Computed values

SevenNet-l3i5 (machine-learned potential) gives Ni8Sn [I4/mmm, #139] (-1.5% biaxial strain in the (001) plane) a lowest ω_opt(Γ) (< 0 if imaginary) of 110.7 1/cm.